Calculated properties

(101)-oriented alpha-cristobalite SiO$_{2}$ with 4.9 Q3 Si-OH surface sites per nm², band of the O-H stretch of OH bonded to Hf and Si (one mode per cell) at the reacting site before the step O-HfCl2(OH)* + H2O → O-HfCl(OH)2* + HCl (earlier: HfCl4 binds at O-H and loses Cl as HCl, then H2O replaces the grafted group's Cl with OH, releasing HCl), in-plane cell area of 1.6 nm² / rev-vdW-DF2 / d$_{avg}$ of the bonds involved in the stretching mode 0.979 angstrom